* elementary step N<sub>2</sub>* → 2N* on the Ir(111) surface: RPBE//rev-vdW-DF2 activation barrier relative to the adsorbed reactant 2.76 eV, apparent activation energy relative to the gas-phase reactant 2.59 eV
* the reaction MoCl5* → MoCl4* + Cl* on Mo(110) precovered with 3.6 CH3 per nm², 1.12 nm² cell: optB88-vdW//rev-vdW-DF2 (remark: the same calculation in rev-vdW-DF2 missed its lab check on clean surfaces' barriers; a bond is so stretched that an adsorbate may be little more than its pieces; an adsorbed state may be short-lived; it may split as it lands; the saddle has no imaginary mode on a rigid slab; the layer rearranges into a higher form than its reference, and a lower one may exist) activation barrier relative to the adsorbed reactant 0.25 eV
* reaction RuO(cymene)* → RuO* + cymene* on Ru(0001), cymene: p-cymene: r2SCAN+rVV10//rev-vdW-DF2 (remark: the same calculation in rev-vdW-DF2 missed its lab check; only an estimate, as no saddle converged) activation barrier relative to the adsorbed reactant 1.49 eV
* decomposition of adsorbed CH<sub>2</sub>C to adsorbed CH<sub>2</sub> and adsorbed atomic carbon on Si-terminated CoSi<sub>2</sub>(111): r2SCAN+rVV10//rev-vdW-DF2 (remark: the same calculation in rev-vdW-DF2 missed its lab check; the surface itself rearranges) activation barrier relative to the adsorbed reactant 1.33 eV
* reaction dmap* → CH3N(CH3)CH2C(CH3)O* + H* on Cu(111), dmap: 1-dimethylamino-2-propoxide: RPBE//rev-vdW-DF2 activation barrier relative to the adsorbed reactant 1.10 eV
* SiCl<sub>3</sub>CH<sub>3</sub>(ads) → SiCl<sub>2</sub>CH<sub>3</sub>(ads) + Cl(ads) on Si-terminated NbSi<sub>2</sub>(10-12): rev-vdW-DF2 (remark: this method missed its lab check) activation barrier relative to the adsorbed reactant 0.53 eV, apparent activation energy relative to the gas-phase reactant 0.10 eV
* the reaction NH3* → NH2* + H* on Si-terminated C54-TiSi2(111): r2SCAN+rVV10//rev-vdW-DF2 (remark: the same calculation in rev-vdW-DF2 missed its lab check) activation barrier relative to the adsorbed reactant 0.96 eV, apparent activation energy relative to the gas-phase reactant 0.19 eV
* dissociation of adsorbed Al(CH<sub>2</sub>CHCH<sub>2</sub>)Cl<sub>2</sub> into adsorbed Al(CH<sub>2</sub>CHCH<sub>2</sub>)Cl and Cl on the Al/Ni-terminated NiAl(110) surface: RPBE//rev-vdW-DF2 (remark: the top lies below the separated reactants or products) activation barrier relative to the adsorbed reactant 0.31 eV, apparent activation energy relative to the gas-phase reactant -0.31 eV